Simulation summary

S4SnZr, (110) film, about 8 Å thick ({100} on the underlying cubic axes), with Te for the outermost S | DFT-r2SCAN | electron affinity: 5.3 eV
AlCu2InSe4 [I-4], V_In^×, 32-atom cell, from the pure elements | DFT-PBEsol | defect formation energy: 2.4 eV
Al4As2PSb [R3m], Si_Sb, 1 in 4 | PBE+D3(BJ) (remark: doubtful: it includes the strain energy of another functional's geometry) | substitution energy E_sub: 0.5 eV
GeSSe [P2/m], sheet, 2 layers | PBE+D3(BJ) | cleavage energy: 0.4 J/m²
MgHgZn2S4 [P3m1], neutral Cu interstitial, 32-atom cell, from the pure elements | DFT-PBE | defect formation energy: 1.6 eV
α-Cr(110) slab, 16.1 Å film | ADP (force field) | specific surface energy: 2.2 J/m² [measured: Cr (bcc, Im-3m): mean surface energy 2.2 J/m²]
S3Se2Zn5 [C2] | DFT-PBEsol | enthalpy of formation: -0.8 eV/atom
HgSe2Zn(11-20) slab [P3m1], 8.3 Å film | DFT-r2SCAN | average distance from each atom to its closest neighbor: 2.463 angstrom | film thickness t from the outermost nuclear positions: 7.008 angstrom | minimum atomic pair distance r_min: 2.387 angstrom
LiMg2 [R32], (10-10) surface, 9.5 Å film | MEAM (force field) | specific surface energy: 0.7 J/m²
Co3Ni3Pt2 [C2/m] | DFT-r2SCAN (remark: doubtful) | magnetic moment: 1.1 μB per atom
HfNiSi2(100) slab [Pmn21], 3.9 Å film | SevenNet-l3i5 (machine-learned potential) | specific surface energy: 1.4 J/m²
O2Ru [P42/mnm], C_i^×, 24-atom cell | DFT-PBE | displacement d_max of the most displaced host atom: 0.422 angstrom
NbO10Ta3 [Pm], V_O^× (site 8 of 10), 28-atom cell | HSE06@PBE | theoretical largest gap near E_F: 2.592 eV | theoretical energy gap between occupied and unoccupied states: 1.182 eV
K3NbO8 [I-42m], V_K^× (12-fold site), 24-atom cell | AM05 | theoretical largest gap near E_F: 2.526 eV | theoretical energy gap between occupied and unoccupied states: 0.000 eV
Li4Se3S [P3m1] | PBE0@PBE | theoretical E_gap: 1.8 eV
TiIrO4 [I-4m2], (100) surface, 3.9 Å film | DFT-PBE | specific surface energy: 0.5 J/m²
Ga2MoO6 [P42/mnm], Cd substituting for Ga, 1 in 8 | DFT-PBE | substitution energy E_sub: 3.3 eV
AgMg [R-3m] | DFT-PBE | unit-cell parameter a: 4.710 angstrom | lattice constant c: 5.778 angstrom | ρ_calc: 5.930 g/cm^3 | average distance from each atom to its closest neighbor: 2.885 angstrom | avg. distance from Mg to its 8 NNs: 2.886 angstrom [measured: AgMg (beta', Pm-3m): density 6.089 g/cm³ (single crystal, 150 K)]
AuBe5-type Ni5Zr, V_Ni^× (16-fold site), 24-atom cell, Zr-rich | PET-OMat-S (machine-learned potential) | defect formation energy: 1.2 eV
rhombohedral perovskite AlLaO3, N_O, 16.7% N | DFT-PBE (remark: doubtful: the cells may differ in a second way, such as a distortion that only some of them made, so their differences needn't come from the stated change) | theoretical largest gap near E_F: 2.065 eV [measured: undoped AlLaO3 (perovskite, R-3c): band gap 5.6 eV]
GaSeTeTl [P-3m1], sheet, 2 layers | DFT (LDA) | density of states within about 0.2 eV of the Fermi energy: 0.124 states/eV per atom
Al2AsInP2 [Imm2] | PET-OMat-S (machine-learned potential) | enthalpy of formation: -0.5 eV/atom
HfO8Ti2Zr [Pm] | MACE-MPA-0 (machine-learned potential) (remark: doubtful) | cell volume per atom: 19 A^3/atom
GeRuS [Pmn21], Mn_Ru, 25% Mn | r²SCAN+rVV10 | theoretical energy gap between occupied and unoccupied states: 0.000 eV
K2NNa2P3Pb2 [Fmm2] | DFT-PBE | cell volume per atom: 30 A^3/atom
Fe5Ni4Pt [P4/mmm] | DFT-PBEsol | magnetic moment: 1.6 μB per atom
C2NbTa [P-6m2] | DFT-r2SCAN (remark: doubtful) | density of states within about 0.4 eV of the Fermi energy: 0.368 states/eV per atom
Cd2MgO4Zn [Pm], As_O (next to 1 Cd, 1 Mg and 2 Zn), 25% As | DFT-PBEsol | theoretical energy gap between occupied and unoccupied states: 0.000 eV
rocksalt PbSe(001) slab, 12.4 Å film | DFT-PBE | ionization energy: 4.6 eV
Bi2Te3 [R-3m], sheet, 2 layers | PBE+D3(BJ) | cleavage energy: 0.5 J/m²
c-Si, O_i^×, 32-atom cell, from the pure elements | DFT-PBEsol | defect formation energy: -2.6 eV
NbV [Cmmm] | MACE-MPA-0 (machine-learned potential) | cell volume per atom: 16 A^3/atom